Computed values

compound	symmetry	functional	⟨q_Bader⟩(Ru) [e]	⟨q_Bader⟩(W) [e]	⟨q_Bader⟩(Te) [e]
RuW2Te4	P1	r²SCAN+rVV10	-0.12	0.71	-0.33